Simulation summary

| compound | symmetry | system | theory | remark | result |
|---|---|---|---|---|---|
| Ta at the coincidence interface of Cu(111) with Ta-terminated WC-type TaN(0001) | - | one solute atom per 0.66 nm², with TaN strained -0.6% and -0.6% to fit a 4:3 surface-cell match at 30° rotation | DFT-PBEsol | the same calculation in r2SCAN missed its lab check; an idealized interface, with no sites tried inside the TaN; the conductor would break within itself first | Rice-Wang change in the work of separation per solute atom (negative if embrittling) (solute on the TaN fracture surface) 1.31 eV |
| V_O in a-Ga-Zn-O (Ga:Zn = 1:2) | - | realization no. 1 of the 156-atom cell | HISS + transition-state theory with r2SCAN prefactors | a learned potential made the glass; not checked against measurements | log10 of the defect's diffusivity in cm²/s (charge +2, at 100 °C) -23.1; log10 of the defect's diffusivity in cm²/s (charge +2, at 200 °C) -18.3; log10 of the defect's diffusivity in cm²/s (charge +2, at 300 °C) -15.2; log10 of the defect's diffusivity in cm²/s (charge +2, at 400 °C) -13.1 |
| rutile TaO₂ | - | DFT-r2SCAN optimised crystal structure | r2SCAN + Boltzmann transport with a constant mean free path | not checked against measurements; the lattice has imaginary phonons at 295 K in one or more functionals | transverse orbital magnetoresistance Δρ/ρ (averaged over three axes, with field times mean free path at 100 T nm) 0.19 %; transverse orbital magnetoresistance Δρ/ρ (averaged over three axes, with field times mean free path at 1000 T nm) 12 %; longitudinal orbital magnetoresistance Δρ/ρ (averaged over three axes, with field times mean free path at 100 T nm) 0.15 %; longitudinal orbital magnetoresistance Δρ/ρ (averaged over three axes, with field times mean free path at 1000 T nm) 7.7 % |
| wurtzite AlN alloyed with Ca and Hf at 8.33% and 8.33% of the cation sites, respectively | - | unstressed, disorder represented by a single Al₄₀Ca₄Hf₄N₄₈ quasirandom cell | r2SCAN+rVV10 | - | mean Born effective charge of N (perpendicular to c) -2.62 e; mean Born effective charge of N (along c) -2.80 e |
| an extra Cu atom in densified amorphous SiO2 | - | charge +1, mean over cells | DFT-r2SCAN | not checked against measurements; the glass is a bond-switching model | barrier to migrate 10 Å from its lowest site 0.68 eV |
| amorphous InGaZnO4 | - | O vacancy (charge +1; the missing O was bonded to 1 In, 1 Ga and 1 Zn; nearest metals Zn at 1.9 Å, Ga at 2.0 Å, In at 2.6 Å, Ga at 2.6 Å and In at 2.9 Å) | LAK on r2SCAN geometries | not checked against measurements; a learned potential made the glass; it may ionize in a larger cell; this form is never the stable one in HSE06 | standard deviation of the whole ESR pattern from In, Ga and H hyperfine splittings 88.8 mT; standard deviation of the whole ESR pattern from In, Ga and H hyperfine splittings (without the nucleus that adds most) 19.7 mT; participation ratio of the spin (as a share of a cell of about 170 atoms) 0.039 |
| hydrolysis of the Ge–Si bond in the SiGe cluster model GeH₃-SiH₃ by H2O in aqueous solution | - | extra explicit H2O: 3, medium: pure water, mechanism: direct with no adduct, not the lowest path found | PBE0-D3(BJ)/SMD//B3LYP-D4 | this method missed its lab check; ωB97M-V's barriers for Ge and SiGe are far above those from measured etch rates | Gibbs energy barrier at 25 °C (largest rise from the reactants or any minimum reached first) 191.2 kJ/mol |
| Ag | Fm3̄m, #225 | Se on Ag's site at the intrinsic stacking fault on (111) | r2SCAN (VASP) | - | relaxation volume (far from the fault) 5.5 Å³ |
| a-In–Ga–Zn–O with cation ratio In:Ga:Zn = 1:3:2 | - | H atom (neighbours Ga at 1.54 Å (which has 3 O), Zn at 2.07 Å (3 O); nearest O at 2.51 and 2.60 Å) at an O vacancy holding two H (charge 0; as two H on metals; the missing O was bonded to 1 In, 1 Ga and 2 Zn; nearest metals Zn at 1.7 Å, Ga at 1.9 Å, Zn at 2.3 Å, In at 2.4 Å and Zn at 3.5 Å) | DFT-r2SCAN | such values missed their lab check, which had only other elements; a learned potential made the glass | quadrupole coupling C_Q of ²H 0.081 MHz; field-gradient asymmetry η 0.16 |
| aqueous acid–base equilibrium [AuCl₃(H₂O)] ⇌ H⁺ + [AuCl₃(OH)]⁻ | - | - | ωB97M-V/SMD//B3LYP-D4 with 12 explicit outer waters plus a DLPNO-CCSD(T) correction found without them | the same calculation in ωB97M-V/SMD missed its lab check; the method's mean absolute error on like measurements is 1.9 log units | pKa at 25 °C 0.6 |
| bare Pt(111) | - | reaction [C5H7O2]* + Ru(tmm)(CO)3 → [C5H7O2]Ru(tmm)(CO)2* + CO (Ru(tmm)(CO)3 = tricarbonyl(trimethylenemethane)ruthenium) at a full inhibitor layer of acetylacetone (enol) (bound by Hacac → C5H7O2* + ½ H2; 2.4 per nm²), 1.67 nm² cell, gas at 10 Pa | transition-state theory on rev-vdW-DF2//r2SCAN+rVV10 | not checked against measurements; an unconfirmed saddle; with estimated vibrations | log10 of the net rate per site in s⁻¹, ignoring competing reactions (150 °C) -17.3; log10 of the net rate per site in s⁻¹, ignoring competing reactions (250 °C) -14.3; log10 of the net rate per site in s⁻¹, ignoring competing reactions (350 °C) -12.3 |
| bare Mo(110) | - | C atom (in CO; bonded to O, and to 3 Mo of the surface) of reacted COS (split into CO (on Mo) and S (on Mo)), coverage 0.89 per nm² | r2SCAN ΔSCF on r2SCAN+rVV10 geometries | not checked against measurements; other products may be lower | core-level C 1s binding-energy shift (relative to C bonded to O and S in gaseous COS, after adding the adsorbate-free surface's work function) -6.07 eV; initial-state part of the C 1s shift (relative to C bonded to O and S in gaseous COS, after adding the adsorbate-free surface's work function) -1.50 eV; final-state (screening) part of the C 1s shift (relative to C bonded to O and S in gaseous COS, after adding the adsorbate-free surface's work function) -4.57 eV |
| amorphous hydrogenated silicon carbonitride (a-SiCN:H) containing 39 at.% hydrogen (Si₃₆N₂₂C₂₈H₅₄ model) | - | reaction Si-CH3 + HF → Si-F + CH4 of one molecule with one Si-CH3 bond, product of attack on Si bonded to 2 N and 2 C, at one 1.87 Å bond chosen for a low-energy TS, the leaving C linked to 3 H and 1 Si with angles of 110°, 111° and 113° to that bond | r2SCAN+rVV10 | the glass is a bond-switching model | Bader charge of the attacked Si 3.06 e; Bader charge of the molecule's F -0.87 e |
| SiI₄(s) | - | molecular crystal, space group Pa-3, 8 formula units per primitive cell | r2SCAN+rVV10//rev-vdW-DF2 | the same calculation in rev-vdW-DF2 missed its lab check on differences between like compounds; melting and decomposition are ignored | log10 of the vapor pressure in Pa (25 °C) 1.0; log10 of the vapor pressure in Pa (50 °C) 2.0; log10 of the vapor pressure in Pa (100 °C) 3.5; log10 of the vapor pressure in Pa (150 °C) 4.7; sublimation temperature at a vapor pressure of 1 Torr 327 K |
| gas-phase reaction SbH2(OiPr) → SbH2(OH) + propene | - | - | transition-state theory on CCSD(T)//PBE0-D3(BJ) | not checked against measurements | log10 of the high-pressure rate constant in s⁻¹ (200 °C) -14.3; log10 of the high-pressure rate constant in s⁻¹ (300 °C) -9.4; log10 of the high-pressure rate constant in s⁻¹ (400 °C) -5.9 |
| bond-breaking step that turns adsorbed SiFN(CH₃)₂ into adsorbed SiN(CH₃)₂ plus fluorine adatom on Ni/Si-terminated NiSi(111) | - | - | harmonic transition-state theory on rev-vdW-DF2 | this method missed its lab check on barriers; the surface itself rearranges | log10 of the forward rate constant in s⁻¹ (200 °C) 3.8; log10 of the forward rate constant in s⁻¹ (300 °C) 5.5; log10 of the forward rate constant in s⁻¹ (400 °C) 6.7 |
| gas-phase dissociative electron attachment e⁻ + SiF3(StBu) → SiF2(StBu) + F⁻ | - | - | ωB97M-V//ωB97X-D3(BJ) | not checked against measurements | thermochemical threshold energy at 0 K 3.56 eV |
| the gas-phase dissociation RuMeF⁻ → RuF + CH3⁻ | - | - | ωB97M-V//ωB97X-D3(BJ) | not checked against measurements; a structure keeps a stray imaginary mode | dissociation energy at 0 K 4.14 eV |
| (0001) face of ruthenium with 25% of its hcp hollows filled by oxygen in a 2×2 superstructure | - | C atom (in C2H5; bonded to 2 H and C, and to 2 Ru of the surface) of the adsorbed product of the step ZnEt2 → ZnEt* + Et*, coverage = 0.99/nm2 | PBEsol ΔSCF on r2SCAN+rVV10 geometries | its lab check passed, but had no case like this; the product may have lower forms | core-level C 1s binding energy (from the Fermi level, calibrated to one measured line) 283.95 eV |
| C1 N1 Ti2 | I4₁/amd, #141 | interstitial H atom, most favorable position, H 1-fold coordinated by C | DFT-r2SCAN | - | vibrational energy ħω of H in the fixed host (lowest of three modes) 152 meV; vibrational energy ħω of H in the fixed host (middle of three modes) 174 meV; vibrational energy ħω of H in the fixed host (highest of three modes) 291 meV |
| bond scission of adsorbed HCN that gives CH* and N* on cobalt (0001) | - | - | harmonic transition-state theory on RPBE//rev-vdW-DF2 | - | log10 of the forward rate constant in s⁻¹ (200 °C) -0.8; log10 of the forward rate constant in s⁻¹ (300 °C) 1.6; log10 of the forward rate constant in s⁻¹ (400 °C) 3.3; log10 of the backward rate constant in s⁻¹ (300 °C, per site at unit coverages) 3.0; log10 of the reaction probability per collision from the gas (300 °C) -6.7 |
| zincblende InSb | - | interstitial N atom | DFT-HSE06 | - | distance from the N atom to its nearest neighbour, Sb (charge +1) 2.06 Å; distance from the N atom to its nearest neighbour, Sb (charge 0) 2.01 Å |
| hydroxylated m-ZrO₂(1̄11) with 4.5 × 10¹⁴ bridging OH/cm² | - | tricarbonyl(trimethylenemethane)ruthenium adsorbed on a full inhibitor layer of acetic acid (bound by AcOH + OH* → C2H3O2* + H2O; 4.5 per nm²), less one molecule per cell,, 1.33 nm² slab cell, gas phase at 10 Pa | transition-state theory on HSE06-D3(BJ)//r2SCAN+rVV10 | not checked against measurements; with estimated vibrations | log10 of the equilibrium fractional coverage by the intact molecule, ignoring reactions (250 °C) -4.8 |
| amorphous GaZnO_x (Ga/Zn = 1/5) | - | Zn atom (neighbours O at 1.87, 1.94, 2.00 and 2.07 Å; nearest metal Zn at 3.02 Å; 2.45 Å from the defect) at interstitial H (charge +1; as a hydroxyl; nearest metals Zn at 2.3 Å, Zn at 2.4 Å, Zn at 2.5 Å, Zn at 2.7 Å and Zn at 3.0 Å) | LAK ΔSCF on r2SCAN geometries | not checked against measurements; a learned potential made the glass; without the cell's charged background, about 0.2 eV higher per unit of positive charge | core-level Zn 2p binding-energy shift (relative to its element's mean in the defect-free film) -0.14 eV |